First-principles data

We ran HSE06 on r2SCAN geometries on an O atom (bonded to 1 In and 2 Ga; to 1 In and 3 Ga without the defect; 3.28 Å from the defect) at interstitial H (charge -1; as a hydroxyl; nearest metals In at 2.5 Å, In at 2.7 Å, Ga at 2.9 Å, In at 3.0 Å and Ga at 3.0 Å) in amorphous InGaZnO4 with a low mass density of 5.53 g cm⁻³ (remark: such values missed their lab check; a learned potential made the glass; it may ionize in a larger cell; metals trap two of the electrons, and in HSE06 such forms are almost never as stable as charge +1) and found that its ¹⁷O quadrupolar coupling constant C_Q is 4.26 MHz.